pair of neutral H and Sn atoms in vacuum, lowest-energy spin-unrestricted solution found / scalar-relativistic r2SCAN / expectation value of S² (0.6 Å apart) 3.75 / expectation value of S² (0.7 Å apart) 3.75 / expectation value of S² (0.8 Å apart) 3.75 / expectation value of S² (0.9 Å apart) 0.76 / expectation value of S² (1 Å apart) 0.76 / expectation value of S² (1.1 Å apart) 0.76
pair of neutral Ir and Tl atoms in vacuum, lowest-energy spin-unrestricted solution found / scalar-relativistic r2SCAN / expectation value of S² (1 Å apart) 0.00 / expectation value of S² (1.1 Å apart) 0.00 / expectation value of S² (1.2 Å apart) 0.19 / expectation value of S² (1.3 Å apart) 0.00 / expectation value of S² (1.4 Å apart) 0.00 / expectation value of S² (1.5 Å apart) 0.00
an isolated pair of neutral Ar and Y atoms, lowest electronic state found, spin-unrestricted / scalar-relativistic r2SCAN / expectation value of S² (0.6 Å apart) 0.75 / expectation value of S² (0.7 Å apart) 0.75 / expectation value of S² (0.8 Å apart) 0.76 / expectation value of S² (0.9 Å apart) 0.75 / expectation value of S² (1 Å apart) 8.75 / expectation value of S² (1.1 Å apart) 3.77
pair of neutral Mn and Os atoms in vacuum, lowest-energy spin-unrestricted solution found / scalar-relativistic r2SCAN / expectation value of S² (1.3 Å apart) 3.77 / expectation value of S² (1.4 Å apart) 3.77 / expectation value of S² (1.5 Å apart) 3.79 / expectation value of S² (1.6 Å apart) 3.81 / expectation value of S² (1.8 Å apart) 3.94 / expectation value of S² (2 Å apart) 5.49
pair of neutral Ga and Sb atoms in vacuum, lowest-energy spin-unrestricted solution found / scalar-relativistic r2SCAN / expectation value of S² (0.3 Å apart) 0.00 / expectation value of S² (0.35 Å apart) 2.00 / expectation value of S² (0.4 Å apart) 1.00 / expectation value of S² (0.45 Å apart) 2.01 / expectation value of S² (0.5 Å apart) 2.01 / expectation value of S² (0.6 Å apart) 0.07
pair of neutral Ga and As atoms in vacuum, lowest-energy spin-unrestricted solution found / scalar-relativistic r2SCAN / expectation value of S² (2 Å apart) 2.01 / expectation value of S² (2.2 Å apart) 2.01
pair of neutral S and Bi atoms in vacuum, lowest-energy spin-unrestricted solution found / scalar-relativistic r2SCAN / expectation value of S² (1.3 Å apart) 0.76 / expectation value of S² (1.4 Å apart) 0.76 / expectation value of S² (1.5 Å apart) 0.76 / expectation value of S² (1.6 Å apart) 0.76 / expectation value of S² (1.8 Å apart) 0.76 / expectation value of S² (2 Å apart) 0.76
pair of neutral Ba and Pb atoms in vacuum, lowest-energy spin-unrestricted solution found / scalar-relativistic r2SCAN / expectation value of S² (0.4 Å apart) 0.00 / expectation value of S² (0.45 Å apart) 0.00 / expectation value of S² (0.5 Å apart) 0.00 / expectation value of S² (0.6 Å apart) 0.00 / expectation value of S² (0.7 Å apart) 1.00 / expectation value of S² (0.8 Å apart) 2.32